{"compound": "ZnIr₂Mg₃Si₂", "space_group": "Cm", "method": "DFT (PBEsol)", "density of states within about 0.4 eV of the Fermi level [states/eV per atom]": 0.232}
{"compound": "Sc₂S₂BrI", "space_group": "Pmm2", "method": "SevenNet-0 (machine-learned potential)", "remark": "doubtful: it includes the strain energy of another functional's geometry", "formation energy [eV/atom]": -1.83}